crystal, symmetry, case, method, result
SrRh3Ge2, P6/mmm, (30-31) surface, r2SCAN+rVV10, vacuum work function 3.96 eV
N8O16PtAs7F48, "P-1, #2", -, HSE06 hybrid DFT, computed VBM–CBM gap 1.75 eV
BeZnS2, "R3m, #160", Li-on-Be substitution, "the study of a defect (r2SCAN, against HSE06's band edges)", impurity formation energy for a Fermi level at the center of the band gap -0.74 eV
VIn3O6, "R-3, #148", -, "harmonic phonons (r2SCAN+U, with PBEsol+U's Born charges)", "r2SCAN+U frequency of the lowest zone-center optical mode (imaginary reported as negative) 86 cm^-1; ω_max(Γ) (r2SCAN+U, no LO-TO splitting) 663 cm^-1; lowest vibrational frequency among modes that double the unit cell (r2SCAN with Hubbard U, negative for an unstable mode) -128 cm^-1; frequency of the most unstable phonon mode from r²SCAN+U (negative, or 0 if all modes are stable) -128 cm^-1; highest lattice vibrational frequency from r2SCAN with a Hubbard U correction 669 cm^-1"